Computed values

RPBE predicts that an adsorbed W atom on the Si termination of C11b WSi$_2$(101) (bulk-truncated surface, most stable termination) (remark: the same calculation in r2SCAN missed its lab check on pure metals' adatoms; uses lower magnetic states in which it wasn't relaxed; this ideal face wouldn't be stable in equilibrium; may not be converged with the cell's size) has an E$_f$ + E$_m$, diffusion ∥ [010], stoichiometric, 300 °C of 2.99 eV.